Calculated properties

S2SeZn3 (P31m, #157), (10-10) surface, 5.8 Å slab by DFT-LDA → ionization potential 6.22 eV
Hf2IrNZr (Cmcm, #63) by DFT (PBEsol) → lowest optical phonon at the zone centre (negative if imaginary) 80.82 cm⁻¹
Ca4CuIr (C2/c, #15), neutral calcium antisite on the copper site, 24-atom simulation cell, with respect to the elemental phases by PET-OMat-S (machine-learned potential) → formation energy 1.67 eV
HfN6Ta3 (P2_1/m, #11), neutral tantalum vacancy (site 3 of 3), 40-atom supercell by r²SCAN+SOC → density of states within about 0.4 eV of the Fermi level 0.121 states/eV per atom
BrCa3ClIP (Pmmm, #47) by PET-OMAD-S (machine-learned potential) → elastic Debye temperature 295.4 K
As5Ga5In2P2 (P1, #1), aluminum atom occupying an indium lattice site (next to 4 As), substitution level 1/4 by DFT (r2SCAN) → computed widest gap near the Fermi level 1.120 eV, computed gap between filled and empty levels 1.120 eV
Cd3Mg3S4Te2 (P3m1, #156), neutral cadmium vacancy (next to 3 S and 1 Te), 48-atom supercell by hybrid DFT (HSE06) → computed widest gap near the Fermi level 1.143 eV, computed gap between filled and empty levels 0.000 eV
MoS3SeTa (Pmc2_1, #26) by HSE06+D3(BJ) → computed band gap 0.00 eV
Cd2ZnS2Se (Cm), neutral Cd-on-Zn antisite (site 1 of 2), 24-atom cell, from the pure elements by DFT (r2SCAN) → formation energy 0.22 eV
As2In5N2P (Imm2, #44), (100) surface, 7.8 Å slab by mBEEF → electron affinity 4.45 eV
LuO3Y (Pnma, #62) by OFR2 → median energy of the optical transitions 8.477 eV
D024 Pt3Ti, lanthanum atom occupying a titanium lattice site (site 2 of 2), substitution level 1/8 by DFT (r2SCAN) → substitution energy 0.94 eV
CuZr8 (I4/mmm, #139), (001) surface, 4.2 Å slab by hybrid DFT (HSE06) (remark: doubtful: it includes the strain energy of another functional's geometry) → surface energy 1.33 J/m2
YSi3 (I4/mmm), Gd substituting for Y (site 1 of 2), 1 in 8 by PET-OMat-S (machine-learned potential) → substitution energy -0.11 eV
PdNiSb (F-43m) by DFT (r2SCAN) → formation energy -0.22 eV/atom
PtN2 (Pa-3), Br substituting for Pt, 1 in 8 by hybrid DFT (HSE06) (remark: doubtful: it includes the strain energy of another functional's geometry) → substitution energy 7.92 eV
Co3Fe4Pd (I4/mmm, #139), rhodium atom occupying a cobalt lattice site (next to 4 Co and 8 Fe), substitution level 1/12 by DFT (PBEsol) → substitution energy 0.21 eV
BaIn2P2Sr (Imma, #74) by DFT (PBEsol) → formation energy -0.69 eV/atom
NbSbSe4 (C2/m, #12) by r²SCAN+D3(BJ) → mean spacing of the layers 6.157 Å
zircon DyO4V, (110) surface, 5.0 Å slab by hybrid DFT (HSE06) → electron affinity 3.94 eV
Al3Cu4W (P4/mmm, #123) by PET-OMat-S (machine-learned potential) (remark: doubtful: it relaxed to a cell whose proportions differ from the given one's by over 8%) → formation energy -0.05 eV/atom
MoTa2W4 (Cm, #8) by DFT (PBEsol) → density of states within about 0.2 eV of the Fermi level 0.405 states/eV per atom, shear modulus (Hill average) 123.6 GPa, Young's modulus (Hill average) 323.8 GPa, Poisson's ratio (Hill average) 0.310, longitudinal speed of sound in a polycrystal 5.050 km/s, transverse speed of sound in a polycrystal 2.651 km/s
AlGaMgS2SeTe (P1, #1) by DFT (PBEsol) → volume 25.0 Å³/atom
CdI2-type HfTe2, ruthenium atom occupying a hafnium lattice site, substitution level 1/9 by r²SCAN+rVV10 → substitution energy 3.07 eV